DFT results

Cu2HgSiSe4 (space group I-42m); vdW-DF2 (remark: without LO-TO splitting); highest optical phonon frequency at Γ 342 cm^-1
Nb$_{2}$Co$_{2}$GeGa (space group Pmc2$_{1}$); MACE-MPA-0 (machine-learned potential) (remark: without LO-TO splitting); highest optical phonon frequency at Γ 300 cm^-1
TiSSe, 2D sheet; PBEsol (remark: without LO-TO splitting); highest optical phonon frequency at Γ 371 cm^-1
TiRu$_{4}$In (space group F$\bar{4}$3m); HISS (remark: without LO-TO splitting); highest optical phonon frequency at Γ 311 cm^-1
C$_{2}$H$_{7}$ClN$_{4}$O$_{4}$Te (space group P$\bar{1}$); MACE-MPA-0+D3(BJ) (machine-learned potential) (remark: without LO-TO splitting); highest optical phonon frequency at Γ 3547 cm^-1
CdIn$_{8}$ (space group I4/mmm); SevenNet-l3i5 (machine-learned potential) (remark: without LO-TO splitting); highest optical phonon frequency at Γ 74 cm^-1
YbZnSbF (space group P4/nmm); SevenNet-0 (machine-learned potential) (remark: doubtful: it relaxed to a cell whose proportions differ from the given one's by over 8%; without LO-TO splitting); highest optical phonon frequency at Γ 287 cm^-1
Sr$_{2}$ZrHfO$_{6}$ (space group C2/m); PBEsol (remark: without LO-TO splitting); highest optical phonon frequency at Γ 797 cm^-1